Simulation summary

Task: estimate the HSE06 ΔSCF on r2SCAN+rVV10 geometries result for a C atom (in a molecule with no bond to the surface; bonded to H, C and 2 Co) of intact adsorbed dicobalt hexacarbonyl tert-butylacetylene on β-Si3N4(0001) surface with 6.0 NH2 and 6.0 NH groups per nm² (0.67 nm⁻² coverage) (remark: its lab check passed, but had no case like this; less sure, as electrons probably drifted into a level that the hole pulls down).
Answer: C 1s binding energy (referenced to the vacuum level of the adsorbate-free surface, calibrated to one measured line) 289.01 eV

Task: estimate the r2SCAN+rVV10 result for the band of the Hf-O stretch of OH bonded to Hf (one mode per cell) at the reacting site after the step O-H* + RuCp2 → O-Ru(C5H5)* + CpH on HfO2(-111) (monoclinic, hydroxylated, terminal OH 2.3/nm², bridging OH 2.3/nm²) (supercell cross-section 1.3 nm²) (remark: such values missed their lab check in r2SCAN+rVV10; the product may have lower forms; less sure, as it couples to atoms that were held).
Answer: harmonic vibrational frequency 554 cm-1

Task: estimate the HISS result for a Ge dangling bond backed by two Si and one Ge near the interface of SiO2 on relaxed Si0.5Ge0.5(001) (1.4 Å into the Si0.5Ge0.5 from interface 1, total charge 0, reaction: Ge-H + H2O → Ge-OH + H2) (remark: one path at one site in one model; not checked against measurements).
Answer: ΔEIS relative to a lone neutral passivated DB and H2O gas 0.11 eV, ΔETS relative to a lone neutral passivated DB and H2O gas 2.02 eV and E_final − [E(isolated neutral passivated site) + E(H2O, gas)] 0.65 eV

Q: What does PBEsol give for tetragonal (P42/nmc) Hf0.5Zr0.5O2 with Ba on 3.12% of the cation sites and Ta on 6.25% of the cation sites (stress-free, one quasi-random Zr15Hf14Ta2BaO64 cell) (remark: not checked against measurements; the tetragonal cell is distorted, and is tetragonal only on average)?
A: The min(apc, bpc, cpc) is 5.090 Å, the second-longest pseudocubic lattice parameter is 5.092 Å and the longest pseudocubic lattice parameter is 5.250 Å.

Q: What does PBEsol on HSE06 geometries give for the complex formed by an indium-for-gallium substitution and a gallium vacancy in monoclinic Ga2O3 (charge -2, spin 1/2, on the Ga site with 4 O at a mean 1.84 Å and the Ga site with 6 O at a mean 2.00 Å, about Cs symmetry, nucleus: Ga with 6 O at 1.87 to 2.19 Å, part of the defect, 6.53 Å from the atom with the most spin) (remark: the isotropic part lacks core polarization)?
A: The Fermi contact term for ⁶⁹Ga is -4.96 MHz and the b(⁶⁹Ga) (axial hf term, A∥ = a + 2b) is 0.14 MHz.

Q: What does HSE06 give for a chlorine interstitial in rock-salt PbSe (Fm-3m) (remark: a lower state may be missing; the guest may have taken a host atom's site; this method missed its lab check)?
A: The most positive stable charge is 1 e.

Q: What does PBEsol ΔSCF on r2SCAN geometries give for Sn on Zn's site in zinc-blende ZnS (F-43m) (charge 0, atom: S with 3 Zn at 2.30 to 2.32 Å and 1 Sn at 2.69 Å, 2.7 Å from the defect) (remark: such values missed their lab check, which had only other elements)?
A: The S 2p core-level shift relative to the perfect crystal is -0.55 eV.

Q: What does r2SCAN on HSE06 geometries give for a tungsten-for-zirconium substitution in monoclinic ZrO2 (charge -1, spin 3/2, about C1 symmetry, nucleus: Zr with 7 O at 2.05 to 2.27 Å, 3.18 Å from the atom with the most spin) (remark: hardly checked against measurements for such a metal; the isotropic part is numerically unsure by about 3 MHz; the isotropic part lacks core polarization; in a test radical the isotropic part was over 25% off the all-electron value)?
A: The a_iso(⁹¹Zr) is -2.89 MHz.